Crystal; Symmetry; System; Functional; Remark; Result
monoclinic Cd2TaN3; C2/m; -; PBEsol; -; lowest Γ-point phonon frequency excluding acoustic modes (imaginary reported as negative) -99.78 1/cm
tetragonal Y2Ni3MnGe4; P-4m2; biaxial ε∥ = -0.8%, (001) plane; PBEsol; doubtful; "spin polarisation of the electronic states near the Fermi level 14.84 %; strain energy per atom 1.169 meV/atom"
monoclinic Lu2ScAlO6; C2/m; uniaxial strain ∥ [010]: -3%; PBEsol; -; "lowest Γ-point phonon frequency excluding acoustic modes (imaginary reported as negative) -65.15 1/cm; average ε∞ 4.544; direction-averaged n(0) 2.132"
cubic Ti2CrRu; Fm-3m; -; TM; -; net spin moment 0.39 μ_B/atom
Cu2UF6; P321; -; SevenNet-0 (machine-learned potential); -; "elastic stiffness constant C44 14.88 GPa; ν (Hill average) 0.446"
tetragonal MgZrN2; I41/amd; -; PBEsol; -; ΔEf -1.54 eV atom⁻¹
orthorhombic Mn2ClI5; Amm2; -; rev-vdW-DF2; -; calculated band-gap energy 0.00 eV
orthorhombic IrNiCuAl; Pmmm; -; PET-OMat-S (machine-learned potential); -; "Hill-averaged shear modulus GH 52.63 GPa; E_VRH 144.8 GPa; ν (Hill average) 0.376; longitudinal sound velocity vl (polycrystalline) 4.854 km s⁻¹; polycrystalline transverse sound velocity 2.167 km s⁻¹; elastic-constant Debye temperature TD 312.4 K"
tetragonal Mg4ZrAg5; P4/mmm; biaxial ε∥ = -1%, (110) plane; SevenNet-0 (machine-learned potential); -; "strain energy per atom 0.959 meV/atom; mean in-plane normal stress in the tension-positive convention -0.825 GPa"
cubic BaSrAgAs; F-43m; -; PET-MAD-S 1.6 (machine-learned potential); -; lowest Γ-point phonon frequency excluding acoustic modes (imaginary reported as negative) 75.57 1/cm
wurtzite InP; P63mc; biaxial ε∥ = -2.4%, (10-10) plane; GFN1-xTB (tight binding); -; "strain energy per atom 11.21 meV/atom; mean in-plane normal stress in the tension-positive convention -2.815 GPa"
tetragonal Fr2NaLiSe2; P-4m2; uniaxial strain ∥ [100]: +3%; PET-MAD-S 1.6 (machine-learned potential); -; volume 33.0 Å3/atom